First-principles data

Crystal	Symmetry	System	Method	Remark	Result
Pd$_3$Au$_3$Ga$_2$	P$\bar{6}$2m	substitutional nickel impurity at the palladium site, site fraction 1/9	PBEsol	-	density of states within about 0.4 eV of the Fermi energy 0.386 states/eV per atom
Ta$_2$W$_3$S$_9$Se	R3m	-	optB88-vdW	-	density of states within about 0.4 eV of the Fermi energy 0.279 states/eV per atom
Si$_7$C$_3$Ge$_4$	P1	substitutional bismuth impurity at the silicon site (site 6 of 7), site fraction 1/14	r2SCAN	-	density of states within about 0.4 eV of the Fermi energy 0.101 states/eV per atom
Y$_2$AuZn$_3$Ga$_4$	P$\bar{4}$m2	-	PBEsol	-	density of states within about 0.4 eV of the Fermi energy 0.316 states/eV per atom
MoIr$_6$Rh	P$\bar{6}$m2	-	r2SCAN+D3(BJ)-ATM	-	density of states within about 0.4 eV of the Fermi energy 0.951 states/eV per atom
V$_2$Ir$_3$Al	P4/mmm	substitutional cadmium impurity at the aluminum site, site fraction 1/4	HSE06	-	density of states within about 0.4 eV of the Fermi energy 0.620 states/eV per atom
Pd$_5$Ni$_3$	P4/mmm	substitutional cobalt impurity at the nickel site (site 2 of 2), Co doping level: 16.7%	r2SCAN+rVV10	-	density of states within about 0.4 eV of the Fermi energy 1.014 states/eV per atom; spin polarization near the Fermi level -69.80 %; total spin magnetic moment of the cell 10.02 μB; largest local spin magnetic moment μ$_{spin}$ 2.288 μB
HgSb$_2$	P$\bar{3}$m1	neutral mercury monovacancy, 27-atom supercell	PBEsol	doubtful	density of states within about 0.4 eV of the Fermi energy 0.367 states/eV per atom
PtPdTe3S	-	Au substituting for Pt in a sheet, 1 in 4	HSE12s	-	density of states within about 0.4 eV of the Fermi energy 0.333 states/eV per atom
beta-Nb2C	P-31m	Hf substituting for Nb, 1 in 18	MS1	-	density of states within about 0.4 eV of the Fermi energy 0.494 states/eV per atom
SrCaNi$_4$Sn$_2$	P$\bar{6}$m2	substitutional antimony impurity at the tin site, site fraction 1/8	HISS	-	density of states within about 0.4 eV of the Fermi energy 0.421 states/eV per atom
ScNiSn	Pnma	-	PBEsol	-	density of states within about 0.4 eV of the Fermi energy 0.567 states/eV per atom
Ba$_2$GaBi$_5$	I4mm	neutral nitrogen interstitial defect, 32-atom supercell	r2SCAN	-	density of states within about 0.4 eV of the Fermi energy 0.438 states/eV per atom
ScSi	Pnma	-	GAM	-	density of states within about 0.4 eV of the Fermi energy 0.477 states/eV per atom
Ti$_2$Pt$_3$Ni$_3$	Pmmm	neutral platinum-on-titanium antisite, 32-atom supercell	r2SCAN+rVV10	-	density of states within about 0.4 eV of the Fermi energy 0.613 states/eV per atom
Pt$_2$Si	I4/mmm	substitutional lead impurity at the platinum site, site fraction 1/16	mBEEF	-	density of states within about 0.4 eV of the Fermi energy 0.344 states/eV per atom
inverse Heusler Mn$_2$CoSi	-	-	vdW-DF2	-	density of states within about 0.4 eV of the Fermi energy 0.745 states/eV per atom; spin polarization near the Fermi level 69.03 %; largest local spin magnetic moment μ$_{spin}$ 2.477 μB
FeCo$_{11}$Ni$_3$Cu$_3$	P3	long dopant–dopant distance	PBEsol	-	density of states within about 0.4 eV of the Fermi energy 0.975 states/eV per atom; spin polarization near the Fermi level -49.92 %; total spin magnetic moment of the cell 43.62 μB; largest local spin magnetic moment μ$_{spin}$ 2.425 μB; pairwise interaction energy ΔE$_{int}$ (positive = repulsive) 0.061 eV
Hf2TaNb3C6	P-3m1	neutral Nb vacancy (site 1 of 2), 36-atom cell	r2SCAN+SOC	-	density of states within about 0.4 eV of the Fermi energy 0.259 states/eV per atom
Sc2Al4As5Se	C2	-	r2SCAN	-	density of states within about 0.4 eV of the Fermi energy 0.169 states/eV per atom; highest Gamma-point phonon wavenumber of the calculated cell 329.0 cm⁻¹; formation energy referenced to the C2/m phases of Sc$_6$As$_5$Se and Al$_6$As$_5$Se 73.08 meV/atom
ScNiZn$_4$	Pmma	substitutional tungsten impurity at the scandium site, site fraction 1/4	optB88-vdW	-	density of states within about 0.4 eV of the Fermi energy 0.449 states/eV per atom
VPt12Zn3	P4/mmm	Ni substituting for Pt (site 2 of 5), 4.17% Ni	WC	-	density of states within about 0.4 eV of the Fermi energy 0.823 states/eV per atom
Ni$_2$AuIn$_2$	P3m1	-	LDA	-	density of states within about 0.4 eV of the Fermi energy 0.572 states/eV per atom
TaWS$_2$Te$_2$	P3m1	substitutional arsenic impurity at the tellurium site (site 2 of 4), site fraction 1/12	HSE06+D3(BJ)	doubtful: the average over energy may be far from the value at the Fermi level itself, and can even change the other way	density of states within about 0.4 eV of the Fermi energy 0.394 states/eV per atom